When oxygen vacancy near the Si2N2O/Si(001) interface (at a depth of 1.8 Å in amorphous Si2N2O from interface 2, 2-fold coordinated by Si) is calculated with HSE (remark: one site in one model; the defect moves or rebonds away from this site), the d_min(Si–Si) across the vacancy, q = 0 is 3.98 Å.